| Crystal | Space group | Functional | Remark | InGaSb<sub>2</sub>–InGaAs<sub>2</sub> mixing energy (R3m endmembers as reference) [meV atom⁻¹] |
|---|---|---|---|---|
| In<sub>3</sub>Ga<sub>3</sub>SbAs<sub>5</sub> | Cm | PBE0 | doubtful: it includes the strain energy of another functional's geometry | -5.703 |